At the r2SCAN+rVV10 shifted to the HSE06 gap level, C₁₀H₁₂O₃N₂ in P1 shows a photon energy at which the direct absorption coefficient reaches 1 μm⁻¹ of 6.29 eV, a calculated absorption onset relative to the band gap of 0.16 eV, a photon energy at which the direct absorption coefficient reaches 10 μm⁻¹ of 6.59 eV, a linear absorption coefficient (direct transitions, 589 nm) of 0.00 per μm and an ideal solar conversion efficiency of a 0.5 micron thick PV cell without phonon-assisted absorption of 0.0 %.

At the r2SCAN shifted to the HSE06 gap level, Li4Lu2O5 in Cmmm shows a photon energy at which the direct absorption coefficient reaches 1 μm⁻¹ of 4.56 eV, a calculated absorption onset relative to the band gap of 0.14 eV, a photon energy at which the direct absorption coefficient reaches 10 μm⁻¹ of 5.75 eV, a linear absorption coefficient (direct transitions, 589 nm) of 0.00 per μm and an ideal solar conversion efficiency of a 0.5 micron thick PV cell without phonon-assisted absorption of 0.0 %.